## gas-phase ion-pair formation e⁻ + MoCl3(NCMe)2 → MoCl2(NCMe)2⁺ + Cl⁻ + e⁻, NCMe: acetonitrile
B2GP-PLYP-D3(BJ)//ωB97X-D3(BJ) results
remark: not checked against measurements
thermodynamic threshold energy at 0 K: 6.09 eV

## elementary step cyclo[CH(CH3)CH2CH2CH2CH2]* → cyclo[C(CH3)CH2CH2CH2CH2]* + H* on the Pt(111) surface
optB88-vdW//rev-vdW-DF2 results
remark: the same calculation in rev-vdW-DF2 missed its lab check
activation energy from the adsorbed reactant: 0.89 eV
energy of the activated complex relative to the reactant in the gas phase: 0.00 eV

## freestanding (001)-oriented monoclinic HfO2 (P21/c) thin film with a thickness of 6 cation layers, O adatoms bound as peroxide, 1 per 26 Å² on each surface
r2SCAN+rVV10 results
remark: not checked against measurements
mean bond length of peroxide O bound to 2 cations (at the surface): 2.19 Å
mean Bader charge of peroxide O bound to 2 cations (at the surface): -0.70 e

## wurtzite CoO(0001) with 5.7 bridging OH per nm² (a model of cobalt's native oxide), tetrakis(dimethylamido)hafnium adsorbed on a full inhibitor layer of acetic acid (bound by AcOH + OH* → C2H3O2* + H2O; 5.7 per nm²), 1.40 nm² cell
r2SCAN+rVV10 results
nearest-neighbour distance from the molecule's H to inhibitor O: 2.30 Å
height of the precursor Hf atom above the topmost heavy atom of the undisturbed layer: 3.1 Å
net Bader charge on the adsorbed molecule: 0.01 e

## CrB-type ScSi, at the r2SCAN equilibrium geometry, lattice constants ordered c < a < b
DFT-r2SCAN results
a-axis ρ₀λ figure of merit in the constant-mean-free-path approximation: 41.6 ×10⁻¹⁶ Ω m²
b-axis ρ₀λ figure of merit in the constant-mean-free-path approximation: 29.8 ×10⁻¹⁶ Ω m²
resistivity–mean free path product for transport along c, constant-λ approximation: 6.99 ×10⁻¹⁶ Ω m²
ρ·λ (constant-MFP model, with ρ taken as 3/Tr σ): 15.0 ×10⁻¹⁶ Ω m²

## gallium zinc oxide (amorphous, 1 Ga per 5 Zn), O atom (neighbours Zn at 1.92 Å (which has 3 O), Zn at 1.97 Å (4 O), Zn at 2.13 Å (4 O), Zn at 2.18 Å (5 O); 2.4 Å from the defect) at an O vacancy (charge +1; the missing O was bonded to 1 Ga and 2 Zn; nearest metals Ga at 1.8 Å, Zn at 1.8 Å, Zn at 1.8 Å, Zn at 3.1 Å and Zn at 3.4 Å)
DFT-r2SCAN results
remark: not checked against measurements; a learned potential made the glass; this form is never the stable one in HSE06
A_iso(¹⁷O): -46.8 MHz
oxygen-17 principal hyperfine parameter A of smallest magnitude: -36.5 MHz
oxygen-17 principal hyperfine parameter A of intermediate magnitude: -36.7 MHz
¹⁷O hyperfine tensor eigenvalue of greatest magnitude: -67.3 MHz

## Lu5Si3 (space group P6_3/mcm, No. 193), cell and coordinates from the r²SCAN meta-GGA
r2SCAN + spin-orbit coupling + Boltzmann transport with a constant relaxation time results
remark: the same calculation in r2SCAN missed its lab check on Hall coefficients for a constant mean free path
initial slope dρ_H/dB of the ordinary Hall resistivity for B ∥ a at 295 K (negative if electron-like): -18.8 ×10⁻¹⁰ m³/C
low-field ordinary Hall coefficient R_H at 295 K for B ∥ c: -31.0 ×10⁻¹⁰ m³/C
low-field ordinary Hall constant at 295 K, averaged over field directions (positive if hole-like): -22.9 ×10⁻¹⁰ m³/C

## freestanding (111)-oriented ZrO2 thin film 5 cation layers thick, cut from the ferroelectric orthorhombic Pca2_1 phase, polar along c, 1 × (2 N in place of 3 O) on each face of the 46 Å² cell
r2SCAN+rVV10 results
remark: not checked against measurements; includes the effect of the field from its faces' net charge; it may have no barrier to the lower form; only metastable
excess stress per surface in the direction of the 7.17 Å cell edge (positive values tensile): 4.85 N/m
half the slab's total excess 2D stress perpendicular to the 7.17 Å lattice vector (tensile positive): 3.40 N/m
absolute off-diagonal in-plane component of the excess stress tensor per face, with one axis along the 7.17 Å cell edge: 0.90 N/m

## isolated Ag atom on suspended defect-free graphene, strained 2% biaxially in tension
rev-vdW-DF2 on r2SCAN+rVV10 geometries results
remark: the same calculation in r2SCAN+rVV10 missed its lab check
maximum binding energy over all sites, relative to the free atom (positive = bound): 0.17 eV
saddle-point energy for permeation relative to the free atom: 10.53 eV

## amorphous SiO2 with 4.1 OH per nm², reaction O-H* + O-SiMe2(NMe2)* → (O)2SiMe2* + HNMe2 (later ligand exchange; following O-H* + SiMe2(NMe2)2 → O-SiMe2(NMe2)* + HNMe2; the grafted Si is bonded to one O of the surface), 1.45 nm² cell
ωB97M-V//r2SCAN+rVV10 results
remark: not checked against measurements; one patch of a glass that a learned potential made
E_rxn to fully separated products: 0.21 eV
surface reaction energy excluding product desorption: -0.18 eV
E_des (product): 0.38 eV

## AlN, W dopant on an Al site, q = +3
DFT-r2SCAN results
remark: such values missed their lab check
initial-state N 1s core-level binding energy shift relative to the pristine crystal, averaged over 3 atoms at 1.9 Å from the defect center (lower value of 2 inequivalent site types at that distance): 3.35 eV
N 1s BE(defective) − BE(pristine), initial state only, single atom, higher-valued of 2 kinds of site at 1.9 Å from the defect centre: 3.49 eV
ΔE_B(N 1s) w.r.t. perfect bulk (initial-state approx., 1 atom, 3.0 Å from defect center): 1.77 eV

## amorphous In-Ga oxide (In:Ga = 2:1), O atom (bonded to 3 Ga; 3.56 Å from the defect) at an O vacancy (charge 0; the missing O was bonded to 3 In and 1 Ga; nearest metals In at 1.7 Å, In at 2.0 Å, Ga at 2.2 Å, In at 2.7 Å and Ga at 3.3 Å)
DFT-r2SCAN results
remark: not checked against measurements; a learned potential made the glass; includes a lasting rearrangement of the glass; with the core hole its sign may differ
initial-state contribution to the O 1s binding energy shift from the average over O atoms in the defect-free film: 0.70 eV
O 1s BE shift (initial state only, same atom, defective minus pristine): 0.05 eV

## polar orthorhombic (Pca21) HfO2 with Y on 6.25% of the cation sites and Ta on 6.25% of the cation sites, (001) film at +2% biaxial strain, one quasi-random Hf28Y2Ta2O64 cell
r2SCAN+rVV10 results
remark: not checked against measurements
average low-frequency dielectric constant at constant strain: 24.2
out-of-plane static relative permittivity of the film, strain-clamped: 24.3
⟨ε_∞⟩: 4.74
static k value along the long a-axis at fixed strain: 20.5
strain-clamped static dielectric constant ε_bb: 27.9
static dielectric constant along the polar c axis at fixed strain: 24.3

## aqueous cleavage of the Si-H bond of Si(SiH3)(NH2)(OH)-H (a cluster model of silicon with nitrogen) by HF, 3 additional explicit water molecules, 1 M etchant, associative mechanism
B3LYP-D4/C-PCM results
remark: this method missed its lab check; probably overstates the barrier, as another protonated group would leave first
ΔG at 25 °C from the lower to the upper of the two points defining the ωB97M-V barrier: 108.8 kJ/mol

## beta-Ga2O3 (space group C2/m, No. 12), vacancy on the Ga sublattice neighboring a Ti dopant on a Ga site, charge 0, spin 1, on the Ga site with 4 O at a mean 1.84 Å and the Ga site with 4 O at a mean 1.84 Å, about C2h symmetry, nucleus: Ga with 4 O at 1.83 to 1.86 Å, 4.28 Å from the atom with the most spin, mean of 2 alike
PBEsol on HSE06 geometries results
⁶⁹Ga quadrupolar coupling constant C_Q: 14.7 MHz
net unpaired spin inside the atomic Voronoi polyhedron: 0.000 electrons

## gaseous Al(iPr), name: isopropylaluminium
ωB97X-D3(BJ) results
r(Al-C) (center to ligand): 2.000 Å

## PtAl2 (space group Fm-3m), (100) surface, fluorite-type structure, 17.7 Å slab, with a stepped cut in a cell of 4.17 × 8.34 Å, on one of the slab's two faces, for the Al atom 1.56 Å below the outermost atom
DFT-r2SCAN results
partial charge from Bader analysis: 1.80 e
shortest Al-Pt interatomic distance: 2.652 Å

## InGaZnO4 (space group P2/m, No. 10), vacancy on the In sublattice, Ga and Zn ordered in rows, charge 0, spin 1/2, on the In site with 6 O at a mean 2.19 Å, about C1 symmetry, nucleus: Zn with 5 O at 1.92 to 2.22 Å, 2.99 Å from the atom with the most spin
r2SCAN on HSE06 geometries results
remark: the state is in doubt; the isotropic part lacks core polarization
isotropic part of the zinc-67 hyperfine coupling: -6.29 MHz
axial component (A∥ − A_iso)/2 of the ⁶⁷Zn hyperfine tensor: 0.61 MHz

## Co-doped Σ13 (320)[001] symmetric tilt grain boundary in fcc Cu, 0.69 nm² per solute atom
DFT-PBEsol results
remark: the same calculation in r2SCAN missed its lab check
segregation energy at the most stable site, relative to a substitutional site in bulk Cu (negative = favorable segregation): 0.19 eV

## IrAl(110) (CsCl structure) roughened with 0.25 ML of native adatoms randomly placed on lattice sites, averaged over 2 configurations, surface cell area 101 Å²
LAK + Boltzmann transport results
remark: the same calculation in r2SCAN missed its lab check on pure metals; a wider cell would probably scatter more
1 - p (0 for a specular surface): 0.467
dρ/d(1/t) per surface in the thick-film limit, averaged over transport directions: 22.79 μΩ cm nm
surface-scattering contribution to the resistivity–thickness product per surface, thick-film limit, current along [001]: 15.77 μΩ cm nm
surface-scattering contribution to the resistivity–thickness product per surface, thick-film limit, current along [1-10]: 30.04 μΩ cm nm

## GaAs (space group F-43m, No. 216), Sb on Ga's site at the coherent twin boundary on (111), ortho-twin, in the 0 charge state
HSE06 on r2SCAN geometries (VASP) results
remark: not checked against measurements
segregation energy at the site closest to the fault plane (negative = bound): -0.074 eV
segregation energy at the lowest-energy site near the fault (negative = bound): -0.180 eV

## Ce-doped t-ZrO2 (P42/nmc) at 12.5% of cation sites, with dopants filling successive neighbouring cation planes perpendicular to the polar-phase c axis, no external stress, supercell composition Zr28Ce4O64
DFT-PBEsol results
min(a_pc, b_pc, c_pc): 5.112 Å
intermediate pseudo-cubic cell parameter: 5.119 Å
longest pseudocubic lattice constant: 5.205 Å

## cleavage of the Si–Ge bond by aqueous OH⁻ in the SiHF2-GeH3 cluster model of SiGe, 3 additional explicit water molecules, 1 M etchant, associative mechanism
DLPNO-CCSD(T)/CBS//B3LYP-D4 plus ωB97M-V/SMD solvation results
remark: this method missed its lab check
complexation free energy at 25 °C (reactant complex minus separated reactants): 37.7 kJ/mol
Gibbs free energy of the first intermediate (adduct) relative to the separated reactants at 25 °C: -51.3 kJ/mol
ΔG_TS2 relative to the free reactants (Si-Ge breaking, T = 25 °C): -28.0 kJ/mol
ΔG(IM2) relative to isolated reactants (bond cleaved, new group on central atom, T = 25 °C): -47.6 kJ/mol
ΔG(separated reactants → H-transfer TS3) at 25 °C: -47.6 kJ/mol
ΔG of the product complex vs. separated reactants (25 °C): -154.0 kJ/mol

## NMe3 adsorbed on bare NiAl(110), undissociated, 1.08 molecules/nm²
vdW-DF2 results
remark: the same calculation in r2SCAN+rVV10 missed its lab check
binding energy to the surface (negative if bound): -0.74 eV